Computed values

We ran r²SCAN on Ba2CaGa2 [R-3m] and found that its mean Bader charge on barium atoms is 0.99 e, its mean Bader charge on calcium atoms is 1.08 e and its mean Bader charge on gallium atoms is -1.52 e.